Computed values

Experimentally, TaC0.90 (alloy, B1, Fm-3m) has a Young's modulus of 477 GPa (polycrystal, 298 K, acoustic measurements). According to r²SCAN, Ta10C9 [C2/m] has an elastic shear modulus of 197 GPa and a modulus of elasticity of 485 GPa.

At the r²SCAN level, Rh2InPb3 [Fmm2] shows an elastic shear modulus of 36 GPa and a modulus of elasticity of 96 GPa.